Calculated properties

PBEsol run on MgIn₂Ga₉ [P4/mmm], neutral vacant In site (VIn), 24-atom cell, from the pure elements finished: defect formation energy = 0.35 eV
PBEsol run on TaMnRuGa [F4̄3m], neutral vacant Mn site (VMn), 32-atom cell, from the pure elements finished: defect formation energy = 0.80 eV